DFT results

orthorhombic AgAuIn4 (Amm2)
functional: GGA-PBEsol
remark: doubtful: the cells may differ in a second way, such as a distortion that only some of them made, so their differences needn't come from the stated change
energy relative to the ordered P-6m2 structure: -7.382 meV per atom

orthorhombic LiSr2AgP2 (Pmmn)
functional: MS2
remark: doubtful: it includes the strain energy of another functional's geometry
energy relative to the ordered P-6m2 structure: -3.361 meV per atom